Simulation summary

formula, system, method, remark, E − [0.875 E(rutile TiO₂) + 0.125 E(rutile GeO₂)] [meV per formula unit]
TiO₂ in the rutile structure with Ge occupying 1 of the Ti sites in 8 formula units, at equilibrium lattice parameters, HSE06 on r2SCAN+rVV10 geometries, not checked against measurements, 30.7